Relaxed structures from a DFT study of Zn on Al's site at the Al core of the 30° Shockley partial in AlAs (F-43m)

They can include metastable forms and reference structures, such as a clean host or a free molecule. Learned potentials proposed many of the starting structures, and made any amorphous part.

The defect in the dipole's cell (Al287As288Zn, net moment 1 μB), relaxed in r2SCAN:
576
Lattice="21.4726 -19.6914 0.9582 20.3661 19.6914 -0.876 0 0 16.0645" pbc="T T T"
As 12.512 9.413 -0.373
Al 14.847 10.228 -0.257
Al 28.772 10.243 -0.312
As 17.218 6.139 -0.204
As 24.188 6.133 -0.166
Al 19.54 6.952 -0.168
Al 26.495 6.958 -0.215
As 19.515 9.41 -0.187
As 26.467 9.41 -0.228
Al 21.835 10.227 -0.179
As 14.873 12.695 -0.239
Al 17.207 13.509 -0.162
Al 24.155 13.507 -0.175
As 21.946 2.855 -0.082
Al 17.282 3.682 -0.135
Al 24.251 3.677 -0.099
As 21.838 12.685 -0.148
As 17.268 15.971 -0.082
As 24.181 15.964 -0.101
Al 19.603 16.806 -0.052
Al 15.216 0.407 0.035
Al 22.076 0.4 0.04
As 12.963 -0.451 0.095
Al 26.892 -2.876 0.245
Al 12.999 -2.91 0.272
As 29.336 -6.963 0.392
As 31.683 -3.615 0.394
Al 10.745 -6.282 0.464
Al 31.664 -6.101 0.485
As 10.759 -3.873 0.471
As 8.405 -7.01 0.596
Al 6.12 -2.886 0.718
Al 34.037 -2.82 0.809
As 6.179 -0.418 0.876
As 41.244 -0.42 1.048
Al 3.931 0.435 0.956
Al 38.947 0.414 1.095
As 34.186 -0.366 1.163
As 4.237 2.884 1.205
Al 6.603 3.673 1.28
As 6.655 6.14 1.376
Al 34.539 3.753 1.46
As 34.585 6.199 1.505
As 32.228 3.028 1.638
Al 9.001 6.925 1.553
Al 11.345 10.256 1.613
As 11.436 2.812 1.663
As 13.706 6.133 1.71
Al 29.947 7.027 1.673
As 29.938 9.466 1.684
Al 13.757 3.669 1.784
As 20.709 6.134 1.849
As 27.661 6.149 1.786
Al 16.036 6.95 1.79
Al 23.024 6.951 1.842
As 16.022 9.412 1.762
As 22.994 9.407 1.827
Al 18.349 10.228 1.818
Al 25.308 10.226 1.789
As 18.365 12.689 1.847
As 25.302 12.679 1.818
As 9.57 -0.607 1.856
As 18.461 2.861 1.896
As 25.418 2.859 1.915
Al 20.776 3.677 1.914
Al 27.716 3.691 1.853
Al 20.689 13.511 1.868
As 20.739 15.971 1.947
Al 23.062 16.806 1.93
As 30.066 -0.434 1.974
Al 11.76 0.386 2.048
Al 25.542 0.404 2.049
As 16.318 -0.415 2.088
As 23.246 -0.425 2.063
Al 18.616 0.408 2.054
As 18.75 -16.817 2.19
Al 21.071 -15.986 2.159
As 21.141 -13.526 2.242
As 21.077 -3.693 2.186
Al 16.437 -2.871 2.205
Al 23.391 -2.879 2.195
Al 16.528 -12.685 2.3
Al 23.467 -12.709 2.254
As 16.532 -10.232 2.328
As 23.489 -10.248 2.283
Al 18.845 -9.419 2.284
Al 25.818 -9.438 2.33
As 18.822 -6.964 2.268
As 25.808 -6.976 2.303
Al 14.183 -6.158 2.343
Al 21.137 -6.15 2.253
As 14.14 -3.704 2.293
As 28.091 -3.698 2.287
Al 30.41 -2.842 2.327
Al 32.202 0.672 2.29
Al 28.135 -6.158 2.375
Al 9.565 -2.987 2.425
As 30.495 -10.284 2.471
Al 11.896 -9.444 2.46
As 11.885 -7.003 2.487
As 32.838 -6.953 2.521
Al 7.245 -6.197 2.619
Al 35.181 -6.163 2.718
As 7.255 -3.752 2.681
As 35.237 -3.698 2.793
Al 7.52 0.395 2.812
Al 37.592 -2.887 2.892
As 2.828 -0.421 2.962
Al 0.543 0.42 3.008
As 37.806 -0.43 3.088
Al 35.511 0.382 3.154
As 7.813 2.824 3.281
As 35.664 2.858 3.423
Al 33.434 7.006 3.533
Al 10.185 3.584 3.605
As 10.18 6.073 3.59
As 12.513 9.412 3.643
Al 31.142 3.832 3.684
As 31.105 6.262 3.67
Al 12.509 6.933 3.695
Al 28.778 10.256 3.708
As 14.949 2.854 3.83
As 28.891 2.864 3.849
As 17.213 6.134 3.813
Al 19.537 6.95 3.849
Al 26.5 6.965 3.797
As 19.515 9.41 3.829
As 26.472 9.419 3.789
Al 14.847 10.227 3.759
Al 21.836 10.23 3.837
As 14.871 12.694 3.777
Al 24.164 13.514 3.841
As 21.951 2.858 3.934
Al 17.274 3.675 3.884
Al 24.255 3.681 3.914
As 24.192 6.138 3.851
As 21.845 12.69 3.867
Al 17.205 13.507 3.857
As 17.261 15.969 3.94
As 24.211 15.976 3.914
Al 28.998 0.39 4.02
Al 19.595 16.803 3.968
As 19.798 -0.418 4.066
As 26.699 -0.423 4.081
Al 15.106 0.403 4.068
Al 22.094 0.404 4.06
As 22.219 -16.81 4.159
Al 17.602 -15.989 4.213
Al 24.555 -15.985 4.176
As 17.607 -3.694 4.213
As 24.575 -3.699 4.224
Al 19.912 -2.873 4.185
As 12.791 -0.43 4.156
As 17.67 -13.526 4.291
As 24.627 -13.524 4.264
Al 19.987 -12.703 4.257
Al 26.964 -12.715 4.332
As 20.002 -10.243 4.288
Al 15.376 -9.42 4.347
Al 22.323 -9.427 4.288
As 15.355 -6.97 4.338
As 22.307 -6.968 4.269
Al 24.63 -6.157 4.297
Al 17.662 -6.148 4.277
Al 12.961 -2.884 4.291
Al 26.894 -2.874 4.262
As 13.071 -10.247 4.439
As 26.996 -10.247 4.35
As 29.344 -6.954 4.405
As 31.704 -3.593 4.394
Al 29.331 -9.434 4.455
Al 10.703 -6.157 4.487
Al 31.672 -6.088 4.494
As 10.663 -3.689 4.497
As 8.4 -6.989 4.614
Al 6.169 -2.892 4.731
Al 34.085 -2.861 4.806
As 6.372 -0.427 4.846
Al 4.058 0.414 4.949
Al 32.289 0.674 4.891
As 41.222 -0.424 5.078
Al 38.937 0.417 5.126
As 34.429 -0.445 5.204
As 4.257 2.873 5.214
Al 6.615 3.669 5.281
As 6.661 6.138 5.383
Al 34.577 3.769 5.454
As 34.6 6.21 5.52
Al 9.005 6.926 5.565
Al 11.345 10.257 5.627
As 11.402 2.791 5.692
As 32.291 3.003 5.663
As 13.697 6.119 5.729
Al 29.949 7.024 5.692
As 29.939 9.463 5.703
Al 13.738 3.65 5.807
Al 27.717 3.693 5.838
As 27.661 6.15 5.799
Al 16.029 6.943 5.806
As 16.019 9.407 5.778
As 22.992 9.407 5.842
Al 18.347 10.224 5.834
Al 25.306 10.224 5.805
As 25.297 12.676 5.838
As 18.464 2.862 5.91
As 25.421 2.86 5.929
Al 20.777 3.679 5.928
As 20.709 6.135 5.864
Al 23.023 6.952 5.856
As 18.365 12.686 5.863
Al 20.69 13.51 5.883
Al 23.066 16.81 5.939
As 30.304 -0.357 6.028
Al 18.623 0.409 6.048
As 20.743 15.971 5.96
As 16.332 -0.42 6.06
As 23.255 -0.422 6.091
Al 25.553 0.405 6.072
As 18.75 -16.814 6.204
Al 21.071 -15.982 6.176
As 21.082 -3.69 6.208
Al 16.436 -2.875 6.209
Al 23.396 -2.877 6.214
Al 11.633 0.372 6.193
As 21.142 -13.522 6.257
Al 16.541 -12.678 6.313
Al 23.467 -12.7 6.271
As 16.537 -10.226 6.348
As 23.494 -10.239 6.299
Al 18.85 -9.415 6.302
Al 25.824 -9.427 6.347
As 18.825 -6.96 6.288
As 25.822 -6.962 6.318
Al 14.185 -6.163 6.347
Al 21.141 -6.147 6.272
As 14.14 -3.71 6.284
As 28.126 -3.671 6.296
Al 30.45 -2.802 6.33
Al 11.897 -9.448 6.449
As 11.886 -7.009 6.45
Al 28.151 -6.14 6.387
As 30.496 -10.283 6.485
As 32.837 -6.951 6.534
Al 7.241 -6.203 6.646
Al 9.546 -2.985 6.601
Al 35.183 -6.177 6.741
As 7.239 -3.761 6.726
As 35.24 -3.712 6.822
Al 37.592 -2.889 6.918
As 2.853 -0.415 6.933
Al 0.563 0.421 7.001
Al 7.386 0.422 6.957
As 9.562 -0.596 7.136
As 37.812 -0.43 7.139
Al 35.546 0.448 7.188
As 7.78 2.85 7.309
As 35.686 2.897 7.44
Al 33.437 7.016 7.543
Al 10.168 3.592 7.631
As 10.174 6.078 7.608
Al 31.123 3.784 7.66
As 31.12 6.223 7.679
Al 12.505 6.934 7.71
As 12.512 9.413 7.658
Al 28.771 10.245 7.724
As 14.963 2.856 7.844
As 17.216 6.141 7.829
Al 26.494 6.957 7.81
As 19.514 9.411 7.846
As 26.466 9.41 7.804
Al 14.848 10.222 7.777
As 14.875 12.689 7.798
As 21.947 2.857 7.949
As 28.868 2.892 7.863
Al 17.28 3.684 7.897
Al 24.252 3.68 7.926
As 24.186 6.135 7.866
Al 19.538 6.953 7.864
Al 21.834 10.228 7.853
As 21.837 12.686 7.885
Al 17.209 13.505 7.874
Al 24.154 13.508 7.858
As 24.18 15.965 7.932
Al 29.057 0.447 7.987
As 17.271 15.968 7.959
Al 19.607 16.804 7.986
As 12.96 -0.451 8.127
As 19.773 -0.415 8.084
As 26.766 -0.415 8.084
Al 15.212 0.407 8.067
Al 22.078 0.402 8.076
As 22.225 -16.81 8.171
Al 17.631 -15.976 8.235
Al 24.561 -15.986 8.184
As 17.595 -3.688 8.23
As 24.593 -3.689 8.239
Al 19.903 -2.87 8.201
As 17.679 -13.517 8.309
As 24.629 -13.524 8.274
Al 19.995 -12.697 8.275
Al 26.968 -12.723 8.344
As 20.01 -10.238 8.305
Al 22.33 -9.422 8.305
As 22.316 -6.962 8.285
Al 17.654 -6.144 8.294
Al 24.64 -6.149 8.312
Al 12.997 -2.91 8.304
Al 26.918 -2.871 8.273
As 26.996 -10.252 8.365
Al 15.37 -9.416 8.363
As 15.343 -6.964 8.356
As 29.34 -6.956 8.421
As 31.688 -3.609 8.412
As 13.056 -10.229 8.454
Al 29.33 -9.438 8.471
Al 10.743 -6.281 8.497
Al 31.67 -6.104 8.513
As 10.758 -3.872 8.503
As 8.404 -7.008 8.63
Al 6.119 -2.884 8.751
Al 34.053 -2.894 8.819
As 6.179 -0.416 8.911
Al 3.932 0.436 8.992
As 34.33 -0.428 9.15
As 41.263 -0.423 9.094
Al 38.976 0.419 9.15
As 4.236 2.884 9.238
Al 6.602 3.673 9.312
As 6.654 6.14 9.408
Al 34.605 3.774 9.479
As 34.594 6.212 9.533
Al 32.266 0.668 9.609
Al 9.001 6.925 9.585
Al 11.345 10.254 9.645
As 11.435 2.812 9.695
As 32.276 3.047 9.692
As 13.705 6.134 9.742
Al 29.952 7.014 9.699
As 29.941 9.454 9.714
Al 13.756 3.67 9.816
As 27.66 6.154 9.814
Al 16.035 6.95 9.824
As 16.021 9.413 9.798
Al 25.306 10.226 9.82
As 25.301 12.679 9.85
As 9.569 -0.607 9.892
As 18.459 2.862 9.927
As 25.415 2.859 9.941
Al 20.773 3.679 9.943
Al 27.704 3.7 9.873
As 20.707 6.135 9.88
Al 23.022 6.952 9.873
As 22.993 9.408 9.858
Al 18.349 10.227 9.852
As 18.364 12.688 9.884
Al 20.689 13.509 9.903
As 20.74 15.969 9.985
Al 23.063 16.806 9.966
As 16.314 -0.416 10.119
As 23.269 -0.421 10.088
As 30.189 -0.406 10.093
Al 11.758 0.386 10.081
Al 18.611 0.408 10.084
Al 25.571 0.406 10.07
As 18.761 -16.811 10.228
Al 21.081 -15.982 10.195
As 21.085 -3.689 10.217
Al 16.435 -2.871 10.237
Al 23.4 -2.876 10.226
As 21.146 -13.522 10.275
Al 16.542 -12.679 10.331
Al 23.472 -12.704 10.287
As 23.495 -10.242 10.315
Al 18.85 -9.415 10.315
As 18.826 -6.96 10.299
As 25.819 -6.965 10.335
Al 21.142 -6.146 10.285
As 14.139 -3.705 10.325
As 28.12 -3.678 10.321
As 16.535 -10.228 10.36
Al 25.824 -9.43 10.362
Al 14.182 -6.16 10.375
Al 28.149 -6.148 10.408
Al 30.459 -2.867 10.382
As 30.494 -10.284 10.503
Al 11.897 -9.447 10.49
As 11.885 -7.006 10.518
Al 9.564 -2.986 10.458
As 32.835 -6.954 10.554
Al 7.244 -6.195 10.652
As 7.255 -3.751 10.714
Al 35.18 -6.172 10.754
As 35.23 -3.705 10.836
Al 7.521 0.396 10.846
Al 37.585 -2.89 10.928
As 2.83 -0.421 11.001
As 37.777 -0.425 11.121
Al 0.546 0.42 11.055
Al 35.504 0.446 11.219
As 7.813 2.825 11.313
As 35.673 2.899 11.472
Al 10.185 3.584 11.638
As 10.18 6.073 11.622
Al 33.439 7.002 11.57
Al 31.1 3.802 11.749
As 31.113 6.234 11.692
Al 12.509 6.933 11.727
As 12.512 9.412 11.676
Al 28.779 10.254 11.736
As 17.213 6.134 11.846
Al 26.496 6.967 11.827
As 26.471 9.42 11.818
Al 14.845 10.23 11.795
As 14.866 12.7 11.818
As 14.948 2.854 11.862
As 28.851 2.883 11.885
Al 17.274 3.674 11.917
Al 24.249 3.683 11.942
As 24.19 6.138 11.88
Al 19.536 6.95 11.882
As 19.515 9.409 11.863
Al 21.836 10.228 11.87
As 21.846 12.689 11.901
Al 17.201 13.51 11.891
Al 24.165 13.513 11.873
As 24.213 15.974 11.947
As 21.946 2.858 11.961
As 17.253 15.973 11.978
Al 19.59 16.803 12.002
As 19.796 -0.418 12.09
As 26.723 -0.423 12.102
Al 15.104 0.403 12.1
Al 22.092 0.403 12.079
Al 29.007 0.438 12.106
As 22.22 -16.81 12.197
Al 24.556 -15.985 12.211
As 17.607 -3.694 12.243
Al 19.912 -2.873 12.214
As 12.79 -0.431 12.189
Al 17.622 -15.977 12.254
As 17.674 -13.517 12.327
As 24.626 -13.524 12.297
Al 19.992 -12.698 12.291
As 20.005 -10.239 12.321
Al 22.326 -9.424 12.32
As 22.31 -6.965 12.301
Al 24.634 -6.155 12.329
Al 17.661 -6.149 12.308
As 24.582 -3.695 12.254
Al 12.961 -2.884 12.323
Al 26.904 -2.877 12.299
Al 26.963 -12.717 12.365
As 26.994 -10.249 12.383
Al 15.376 -9.422 12.38
As 15.353 -6.971 12.369
As 29.339 -6.959 12.441
As 13.068 -10.251 12.469
Al 29.329 -9.438 12.488
Al 10.704 -6.159 12.518
Al 31.668 -6.105 12.536
As 10.663 -3.691 12.529
As 31.695 -3.615 12.453
As 8.4 -6.991 12.644
Al 6.17 -2.892 12.764
Al 34.064 -2.853 12.843
As 6.374 -0.427 12.88
Al 4.061 0.413 12.985
As 41.197 -0.422 13.113
As 34.293 -0.416 13.15
Al 38.903 0.415 13.173
As 4.259 2.872 13.248
Al 6.615 3.669 13.314
As 6.661 6.137 13.415
Al 34.559 3.782 13.513
As 34.597 6.221 13.561
Al 9.005 6.925 13.597
Zn 32.236 0.663 13.674
As 11.402 2.791 13.725
As 32.267 3.036 13.707
Al 29.951 7.017 13.722
As 29.939 9.458 13.727
Al 11.345 10.255 13.661
Al 13.739 3.65 13.839
As 13.697 6.119 13.761
As 27.656 6.158 13.829
Al 16.029 6.943 13.839
As 16.018 9.407 13.811
Al 25.307 10.222 13.838
As 18.465 2.861 13.941
Al 27.691 3.705 13.894
As 20.71 6.134 13.896
Al 23.024 6.95 13.889
As 22.993 9.405 13.875
Al 18.347 10.225 13.866
As 18.365 12.687 13.894
As 25.298 12.674 13.87
Al 20.69 13.51 13.915
As 25.403 2.858 13.956
Al 20.778 3.677 13.96
As 20.743 15.97 13.99
Al 23.065 16.81 13.97
As 16.333 -0.421 14.09
As 23.238 -0.426 14.106
As 30.174 -0.417 14.108
Al 18.625 0.407 14.077
Al 25.532 0.402 14.088
As 18.744 -16.817 14.247
Al 21.067 -15.985 14.214
As 21.078 -3.693 14.237
Al 16.436 -2.876 14.241
Al 23.392 -2.88 14.243
Al 11.634 0.372 14.228
As 21.138 -13.525 14.292
Al 23.463 -12.704 14.304
As 23.488 -10.244 14.332
Al 18.849 -9.415 14.334
As 18.823 -6.96 14.32
Al 21.138 -6.149 14.303
As 14.141 -3.711 14.315
As 28.102 -3.696 14.339
Al 16.539 -12.674 14.352
As 16.535 -10.224 14.381
Al 25.818 -9.436 14.381
As 25.81 -6.974 14.352
Al 14.185 -6.164 14.379
Al 28.138 -6.158 14.426
Al 30.424 -2.843 14.395
As 30.495 -10.285 14.518
Al 11.897 -9.451 14.482
As 11.887 -7.011 14.481
As 32.835 -6.955 14.573
Al 9.548 -2.986 14.634
Al 7.242 -6.204 14.676
Al 35.173 -6.155 14.777
As 7.241 -3.763 14.757
As 35.215 -3.687 14.868
Al 37.57 -2.88 14.951
As 2.848 -0.415 14.963
Al 0.556 0.419 15.03
Al 7.388 0.422 14.99
As 9.563 -0.598 15.174
As 37.721 -0.417 15.164
Al 35.415 0.434 15.232
As 7.782 2.85 15.341
As 35.654 2.887 15.486
As 10.174 6.078 15.641
Al 33.425 7.016 15.588
Al 10.169 3.592 15.663
Al 31.1 3.797 15.715
As 31.104 6.238 15.717
Al 12.506 6.934 15.744
As 14.965 2.855 15.876
As 28.845 2.884 15.891
Al 28.957 0.43 16.033
As 19.772 -0.417 16.114
As 26.68 -0.425 16.11
As 22.224 -16.812 16.205
Al 24.56 -15.988 16.217
Al 19.902 -2.872 16.232
Al 17.6 -15.985 16.271
As 17.669 -13.524 16.344
As 24.628 -13.527 16.307
Al 19.986 -12.703 16.309
As 20.003 -10.244 16.338
Al 22.323 -9.429 16.338
As 22.307 -6.97 16.318
Al 24.629 -6.159 16.345
Al 17.653 -6.145 16.326
As 17.594 -3.689 16.262
As 24.573 -3.7 16.271
Al 26.967 -12.726 16.377
As 26.994 -10.257 16.398
Al 15.367 -9.417 16.398
As 15.342 -6.964 16.389
As 13.053 -10.228 16.489
Al 29.328 -9.441 16.504
